Computed values

Formula  Symmetry  System  Functional  Remark  Result
infinite-layer CaCuO2  -  Sn-for-Cu substitution, 8.33% Sn  r2SCAN+SOC  -  D(E) averaged from about 0.4 eV below to about 0.4 eV above E_F 0.142 states/eV per atom
HfSn3S6Se2  P3m1, #156  neutral Se-on-S antisite (site 5 of 6), 36-atom cell, from the pure elements  PET-OMat-S+D3(BJ) (machine-learned potential)  -  defect formation energy 0.5 eV
HfTiGe2O8  Pm, #6  S-for-O substitution (site 7 of 8), 1 in 32  DFT (LDA)  doubtful: the cells may differ in a second way, such as a distortion that only some of them made, so their differences needn't come from the stated change  calculated max. energy gap near E_F 1.745 eV; calculated occupied-unoccupied gap 1.745 eV
SnGe2(110) surface  Imma, #74  11.9 Å film, hydrogen-capped  DFT (r2SCAN)  -  ionisation energy 4.7 eV
SrLaCo  Cmcm  (100) surface, 3.9 Å film  DFT (r2SCAN)  -  calculated bandgap energy 0.0 eV
ScGa3Al3N7  Cm, #8  P-for-N substitution (site 3 of 7), 1 in 21  hybrid DFT (HSE06)  -  cell parameter a 10.65 Å; lattice constant b 3.212 Å; lattice parameter c 9.641 Å; average of the 4 shortest interatomic distances from the doping site 2.222 Å; volumetric strain based on volume per atom 3.378 %
Cs2SrSnGeSe4  Cm  -  DFT (LDA)  doubtful: it includes the strain energy of another functional's geometry  enthalpy of mixing ΔH_mix from the C2/m end members Cs2SrSn2Se4 and Cs2SrGe2Se4 -4.437 meV per atom
RuCu8Al3  P3m1, #156  neutral Ru-on-Cu antisite (site 1 of 8), 36-atom cell, from the pure elements  r2SCAN+SOC  doubtful: it includes the strain energy of another functional's geometry  defect formation energy 0.2 eV
Ba3NF3(010) surface  P2_1/m, #11  6.0 Å film  HISS  -  E_vac − E_CBM 1.6 eV
Pt2CuIn4  R-3m, #166  Ag-for-Pt substitution, 1 in 8  MS-PBEl  doubtful: it includes the strain energy of another functional's geometry  energy of substitution 1.2 eV
MgY2Cu2  P4/mbm  -  DFT-PBEsol  -  calculated bandgap energy 0.0 eV
Mg3Y3Pd2Au  P-62m, #189  -  r2SCAN-L  -  calculated bandgap energy 0.0 eV
MgMnCu2S4(100) surface  I-42m, #121  13.3 Å film  DFT (r2SCAN)  -  WF 5.4 eV
NaBi2NbO6(010) surface  P2_1/c, #14  12.1 Å film  hybrid DFT (HSE06)  -  ⟨d_NN⟩ 2.027 Å; film thickness t from the outermost nuclear positions 11.07 Å; shortest interatomic distance d_min 1.786 Å
BaPdAs  -  thin film exposing the (11-20) face, about 9 Å thick  rev-vdW-DF2  -  WF 3.4 eV
full-Heusler MnCo2Al  -  -  MGGAC  -  D(E) averaged from about 0.4 eV below to about 0.4 eV above E_F 0.726 states/eV per atom; electron spin polarization in an energy window around E_F 24.04 %; largest local spin magnetic moment μ_spin 3.032 μ_B